1. HfO$_2$(001) (monoclinic, hydroxylated, bridging OH at 7.6 nm⁻²), surface Hf atom (bonded to 6 O, and to O of the adsorbate; 1.1 Å below the adsorbate-free surface's top heavy atom) beside intact adsorbed acetic acid, surface coverage 0.95 nm⁻²: r2SCAN+rVV10 (remark: at best metastable, as a reacted form is lower) smallest bonded Hf–O distance 1.99 angstrom, length of the longest hafnium–oxygen bond 2.24 angstrom, d(Hf–O_ads) 2.29 angstrom